{"formula": "C", "sg": "Fd-3m, cubic", "case": "As_C defect, net spin moment: 0 μB for charge +1, 1 μB for charge 0", "xc": "DD-r2SCAN", "(+1/0) charge transition level above the VBM [eV]": 5.25, "donor ionization energy (+1/0) [eV]": 0.33}
{"formula": "Ta3N5", "sg": "Cmcm", "case": "Ni on Ta's site, on the 8f site with 6 N neighbours at a mean 2.09 Å", "xc": "HSE06 + a hydrogenic model with r2SCAN's band mass", "remark": "less sure for a partly filled d or f shell; this method missed its lab check", "acceptor ionization energy (0/−1) [eV]": 0.00, "(0/−1) charge transition level below the CBM [eV]": 2.27}
{"formula": "ZnInGaO4", "sg": "R3m, rhombohedral", "case": "Re_In defect", "xc": "r2SCAN with HSE06 band edges", "remark": "spin-orbit coupling matters here, and is left out; less sure for a partly filled d or f shell; the host's gap may be too narrow", "(+3/+2) charge transition level above the VBM [eV]": 1.00, "(+3/+2) charge transition level below the CBM [eV]": 2.03, "(+2/+1) charge transition level above the VBM [eV]": 1.50, "(+2/+1) charge transition level below the CBM [eV]": 1.52}
{"formula": "wurtzite GaN", "sg": "P63mc", "case": "Sb on N's site, net spin 1 μB at charge +1 and 0 μB at charge 0", "xc": "HISS", "remark": "this method missed its lab check", "(+1/0) charge transition level above the VBM [eV]": 1.22, "donor ionization energy (+1/0) [eV]": 2.84}
{"formula": "ZnO", "case": "Y_Zn defect", "xc": "r2SCAN with HSE06 band edges + a hydrogenic model with r2SCAN's band mass", "remark": "the host's gap may be too narrow; this method missed its lab check", "(+1/0) charge transition level above the VBM [eV]": 2.51, "donor ionization energy (+1/0) [eV]": 0.03}
{"formula": "β-Ga2O3", "case": "W_Ga defect, Ga site type: 6 × O at mean 2.00 Å, spin polarization 2 μB at q = +1 and 3 μB at q = 0", "xc": "DFT-HSE06", "(+1/0) charge transition level above the VBM [eV]": 4.03, "donor ionization energy (+1/0) [eV]": 0.18}
{"formula": "ZrNCl (β form, freestanding monolayer) with Zr in place of one N atom", "xc": "dielectric-dependent range-separated hybrid r2SCAN", "remark": "an unsure charge correction; such values missed their lab check", "(−1/−2) charge transition level above the VBM [eV]": 4.02, "(−1/−2) charge transition level below the CBM [eV]": -0.14, "(-1/-2) transition level referenced to vacuum [eV]": -3.95}
{"formula": "HfZrO4", "sg": "Pc, monoclinic", "case": "Pt_Hf defect, overall spin moment 0 μB when the defect charge is -2, 1 μB when it is -3, metastable arrangement when it is -3", "xc": "DFT-r2SCAN", "remark": "one charge is never the lowest (negative U); this method missed its lab check", "(−2/−3) charge transition level above the VBM [eV]": 3.97, "(−2/−3) charge transition level below the CBM [eV]": 0.50}
{"formula": "zinc-blende InAs", "sg": "F-43m", "case": "O on As's site", "xc": "r2SCAN+rVV10 with HSE06 band edges + a hydrogenic model with r2SCAN's band mass", "remark": "spin-orbit coupling matters here, and is left out; this method missed its lab check", "(+1/0) charge transition level above the VBM [eV]": 0.42, "donor ionization energy (+1/0) [eV]": 0.00}
{"formula": "CaF2", "sg": "Fm-3m, cubic", "case": "Ni_i defect", "xc": "DFT-HSE06", "remark": "a lower state may be missing; less sure for a partly filled d or f shell; the host's gap may be too narrow; the guest may have taken a host atom's site; this method missed its lab check", "acceptor ionization energy (0/−1) [eV]": 8.17, "(0/−1) charge transition level below the CBM [eV]": 1.27, "(−1/−2) charge transition level above the VBM [eV]": 8.66, "(−1/−2) charge transition level below the CBM [eV]": 0.79}
{"formula": "C on P's site in free-standing monolayer phosphorene", "xc": "rev-vdW-DF2", "remark": "such values missed their lab check", "acceptor ionization energy (0/−1) [eV]": 0.68, "(0/−1) charge transition level below the CBM [eV]": 0.10, "(0/-1) transition level referenced to vacuum [eV]": -4.47}
{"formula": "hafnon (HfSiO4)", "case": "Zn_i defect", "xc": "DD-RSH-CAM", "remark": "a lower state may be missing; this method missed its lab check", "(+2/0) charge transition level above the VBM [eV]": 6.36, "(+2/0) charge transition level below the CBM [eV]": 2.50, "(0/−2) charge transition level above the VBM [eV]": 7.34, "(0/−2) charge transition level below the CBM [eV]": 1.53}